{"compound": "rhombohedral Co4Ga3Ge", "space_group": "R-3m", "system": "on the lattice of Co4Ga3Sn", "method": "DFT (PBEsol)", "calculated band gap [eV]": 0.00}
{"compound": "rhombohedral AlB4NP4", "space_group": "R3m", "system": "at 10 GPa", "method": "DFT-LDA", "DOS within ~0.2 eV of EF [states/eV per atom]": 0.206}